The (100) surface plane of tetragonal VTe4 (space group P4/mcc) (6.4 Å thick film) was studied in r²SCAN (remark: doubtful: it includes the strain energy of another functional's geometry), where its E_surf equals 0.07 J/m^2.